Calculations on Rb4Li2BiSb in Amm2, orthorhombic (+3% uniaxial strain along [001]) with HSE12 yield a calculated band-gap energy of 1.18 eV.
With LDA, we obtain for Cs2K2OI2 in I4/mmm (remark: doubtful: it includes the strain energy of another functional's geometry) a formation energy per atom of -1.61 eV/atom.
With PET-OMat-S (machine-learned potential), we obtain for MoGaAs in P4/nmm, tetragonal a formation energy per atom of -0.19 eV/atom.
Calculations on MgP3 in R-3m (on the lattice of AlP3) with LDA yield a density of states within about 0.2 eV of the Fermi energy of 0.356 states/eV per atom.
Calculations on HfWSe2Te2 in P-6m2, hexagonal (on the lattice of VWSe2Te2) with LDA yield a density of states within about 0.2 eV of the Fermi energy of 0.669 states/eV per atom.
With HSE06, we obtain for B2 rhodium aluminide (-1% biaxial strain in the (111) plane) a density of states within about 0.2 eV of the Fermi energy of 0.170 states/eV per atom, a mean Fermi velocity ⟨vF⟩ of 8.045 10⁵ m/s, an elastic strain energy of 3.300 meV per atom and an average in-plane normal stress (+ tensile, − compressive) of -4.216 GPa.
Calculations on CaGeN in P4/nmm, tetragonal (+2% uniaxial strain along [001]) with HSE06 yield a lowest zone-centre optic mode frequency (negative when imaginary) of 129.0 cm-1.
Calculations on ZnIn2S2Se2 in P1, triclinic (at 2 GPa) with GGA-PBEsol (remark: without LO-TO splitting) yield a highest phonon wavenumber at q = 0 (without LO–TO splitting) of 319 cm-1.